Simulation summary

Compound, Symmetry, Case, Method, Remark, Result
"missing O atom with H added, near the boundary of amorphous HfO₂ on amorphous SiO₂", -, 0.3 Å into the amorphous HfO2 from interface 1, HSE, one site in one model; a lower structure may be missing; the passivant doesn't stay bonded at the defect; includes a wider rearrangement of the stack; not checked against measurements, "EB, positive when bound, relative to interstitial H 4.0 Å deep in amorphous SiO₂, EF = E_VBM of amorphous HfO₂ 0.54 eV"
H_O in a-InZnO (In:Zn = 1:3), -, -, HISS, a learned potential made the glass; not checked against measurements; only 10 of 21 sites gave a value; in r2SCAN it would probably ionise first at some sites, "standard deviation over sites of the lowest single-hop migration barrier for H moving between metal atoms, charge state +1 0.67 eV"
amorphous HfO₂ surface with an OH density of 6.7 nm⁻², -, "reaction [C4H9S]* + HfCp(NMe2)3 → NMe2* + [C4H9S]Hf(C5H5)(NMe2)2 (HfCp(NMe2)3 = (cyclopentadienyl)tris(dimethylamido)hafnium) at a full inhibitor layer of butanethiol (bound by BuSH + OH* → C4H9S* + H2O; 3.3 per nm²), 1.19 nm² cell", HSE06-D3(BJ)//r2SCAN+rVV10, "not checked against measurements; from a constrained structure, not a true saddle; one patch of a glass that a learned potential made", transition-state energy relative to the separated reactants 0.55 eV; energy barrier with respect to the adsorbed state 1.43 eV
F in place of one Si atom 3.8 Å below the Co/Si-terminated CoSi2(110) surface, -, -, RPBE on rescaled rev-vdW-DF2 geometries, the same calculation in rev-vdW-DF2 missed its lab check on pure metals, formation energy of substitutional F on the Si site relative to HF(g) − 1/2 H₂(g) and Si(s) 3.11 eV
Al_Ru at the Σ5(210)[001] STGB in RuAl (CsCl structure), -, 0.84 solute atoms per nm², r2SCAN + Landauer transport, this method missed its lab check on pure metals' clean boundaries; may not be converged, change in specific resistance relative to the clean grain boundary 0.38 fΩ m²; areal resistance 2.19 fΩ m²; mean reflection coefficient for electrons 74.5 %; Landauer–Büttiker conductance per unit area 0.3405 ×10¹⁵ S/m²
gaseous Os(OH)2, -, name: dihydroxoosmium, ωB97M-V//ωB97X-D3(BJ), -, "proportion of Os 6s character in the extra electron's orbital in the optimised anion structure 62 %; proportion of Os 5d character in the extra electron's orbital in the optimised anion structure 34 %; r_rms (added-electron orbital, anion at its optimized geometry) 1.8 Å"
"Pca21-phase HfO₂ in which Si fills adjacent cation planes normal to b in turn, on 6.25% of the cation sites", -, "stress-free, Hf30Si2O64 cell", HSE, not checked against measurements; the polar phase is strongly distorted, computed energy band gap (counting any defect levels) 6.21 eV
fourth transition state in the aqueous cleavage of the Si-N bond of Si(NH2)3-NHSiH3 (a cluster model of silicon nitride) by water (helped by H2PO4⁻), -, "3 further explicit waters, etchant at 1 mol/L, associative path; at this point: Si-N breaks", B3LYP-D4/C-PCM, -, distance between the central Si and the leaving N 2.898 Å; absolute value of the imaginary frequency 54 1/cm
"SiH3(NiPr2) adsorbed on Mo(110), with half a layer of O in threefold hollows (2×1)", -, "coverage 0.89 per nm², intact", rev-vdW-DF2, "at best metastable, as a reacted form is lower in r2SCAN+rVV10", "shortest interfacial H-Mo bond, adsorbate H to substrate Mo 1.94 Å"
cubic magnesium monoxide, Fm3̄m, "chlorine dopant on an oxygen site, charge +1, atom: Mg with 5 O at 1.94 to 2.12 Å and 1 Cl at 2.32 Å, 2.3 Å from the defect", r2SCAN ΔSCF, "such values missed their lab check, which had only other elements; the frozen core may make Mg's shifts 10 to 20% too large", ΔBE(Mg 2p) vs. defect-free bulk 0.67 eV; initial-state Mg 2p binding-energy shift with respect to the pristine crystal 0.75 eV; final-state contribution to the Mg 2p core-level shift relative to the perfect crystal -0.08 eV
wurtzite GaN with 16.7% Lu on the cation sublattice, -, "(0001) film at 0% biaxial strain, one quasi-random Ga40Lu8N48 cell, uniform polarization reversal through the layered hexagonal structure", HSE06 on r2SCAN+rVV10 geometries, -, computed energy band gap (at the transition state) 2.91 eV
β-Si3N4(0001) with 6.0 OH and 6.0 NH per nm², -, "reaction O-H* + HfCl4 → O-HfCl3* + HCl, 1.50 nm² cell, gas at 10 Pa", transition-state theory on r2SCAN+rVV10, this method missed its lab check on sticking probabilities; a lower path may exist; includes a surface proton's move; the slab has a lower form, "log10 of the net rate per site in s⁻¹ at 150 °C, ignoring competing reactions -6.3; log10 of the net rate per site in s⁻¹ at 250 °C, ignoring competing reactions -2.9; log10 of the net rate per site in s⁻¹ at 350 °C, ignoring competing reactions -2.2; log10 of the net rate per site in s⁻¹ at 450 °C, ignoring competing reactions -2.0"
the gas-phase reaction TiF2Cl2 → TiF2Cl + Cl, -, -, a collision-limit estimate on ωB97M(2)//PBE0-D3(BJ), not checked against measurements, "maximum possible log10 k∞ at 200 °C, k∞ in s⁻¹ -25.1; maximum possible log10 k∞ at 300 °C, k∞ in s⁻¹ -17.7; maximum possible log10 k∞ at 400 °C, k∞ in s⁻¹ -12.6"
NH₃ on a single free h-BN sheet, -, "coverage 0.74 per nm², intact", ωB97M-V//r2SCAN+rVV10, not checked against measurements, binding energy to the surface (negative if bound) -0.15 eV
tetragonal elemental tin, I4₁/amd, [001](010) slip, PBEsol on r2SCAN geometries, not checked against measurements, "unstable stacking energy, atoms relaxed only perpendicular to the fault plane 227 mJ/m²"
gaseous Fe(CO)4(SMe2), -, -, PBE0-D3(BJ), -, "permanent electric dipole moment 4.90 D; HOMO level -6.46 eV; computed HOMO/LUMO gap, ΔEH-L 5.31 eV; ZPE 296.2 kJ mol⁻¹; standard molar entropy at 298 K 502 J/(mol K); harmonic frequency of the strongest IR band 2062 1/cm"